According to MACE-MPA-0 (machine-learned potential), the neutral hydrogen interstitial in Ge1 Lu2 O7 Si1 (Cm) (pure-element reservoirs, 33-atom supercell) has a defect formation energy of 0.35 eV. At the PET-MAD-S 1.6 (machine-learned potential) level, neutral platinum on the hafnium site in Hf1 La2 Pt2 Zr1 (C2/c) (pure-element reservoirs, 24-atom supercell) shows a defect formation energy of -0.08 eV. According to PET-OMat-S (machine-learned potential), neutral indium on the antimony site in Au2 In1 Sb1 (P-6m2) (pure-element reservoirs, 32-atom supercell) has a defect formation energy of -0.35 eV. According to SevenNet-0 (machine-learned potential), neutral rhodium on the scandium site in Ga3 Pd2 Rh1 Sc3 (P-62m) (pure-element reservoirs, 27-atom supercell) has a defect formation energy of 1.14 eV. At the r²SCAN level, the neutral titanium vacancy in In5 Ti1 Zr4 (P4/mmm) (pure-element reservoirs, 40-atom supercell) shows a defect formation energy of 0.91 eV. According to PBEsol, the neutral strontium vacancy (next to 4 Pd, 6 Sr and 3 Zn) in Pd1 Sr4 Zn3 (Pmm2) (pure-element reservoirs, 32-atom supercell) has a defect formation energy of 1.94 eV. At the r²SCAN level, the neutral arsenic vacancy (site 2 of 2) in As3 Ga6 P2 Sb1 (Pmm2) (pure-element reservoirs, 24-atom supercell) shows a defect formation energy of 3.38 eV. According to HSE06, neutral calcium on the palladium site (site 1 of 3) in Ca2 Ga3 Pd4 Sb1 (P-4m2) (pure-element reservoirs, 30-atom supercell) (remark: doubtful: it includes the strain energy of another functional's geometry) has a defect formation energy of 2.49 eV. According to PBEsol, the neutral gallium vacancy (next to 1 N) in As2 Ga3 N1 (C222_1) (pure-element reservoirs, 24-atom supercell) (remark: doubtful: it relaxed to a cell whose proportions differ from the given one's by over 8%) has a defect formation energy of 2.41 eV. According to rVV10, the neutral sulfur vacancy (site 1 of 5) in Hf2 S10 Ta1 Zr2 (P-3m1) (pure-element reservoirs, 45-atom supercell) has a defect formation energy of 3.59 eV. According to r2SCAN+SOC, the neutral lanthanum vacancy (site 3 of 3) in Ir3 La7 (P6_3mc) (40-atom cell, La-rich growth conditions) (remark: doubtful: it includes the strain energy of another functional's geometry) has a defect formation energy of 1.99 eV. According to r²SCAN, the neutral indium vacancy (site 1 of 2) in Al2 Ga1 In3 Sb6 (P2) (pure-element reservoirs, 24-atom supercell) has a defect formation energy of 2.76 eV. According to PET-OMat-S (machine-learned potential), a neutral Al-on-Ni antisite in ScNi2Al3 (P63/mmc) (48-atom cell, from the pure elements) has a defect formation energy of 0.76 eV. At the r2SCAN+rVV10 level, the neutral yttrium vacancy in tetragonal YOCl (P4/nmm) (pure-element reservoirs, 24-atom supercell) (remark: doubtful: it includes the strain energy of another functional's geometry) shows a defect formation energy of 14.29 eV. According to r2SCAN+D3(BJ), the neutral sulfur vacancy (next to 1 Ta and 2 Zr) in S8 Ta1 Zr3 (R-3m) (pure-element reservoirs, 24-atom supercell) has a defect formation energy of 4.09 eV. At the PET-OMat-S (machine-learned potential) level, neutral gallium on the phosphorus site (site 3 of 6) in As1 Ga2 In2 P3 (Pm) (pure-element reservoirs, 32-atom supercell) shows a defect formation energy of 1.97 eV.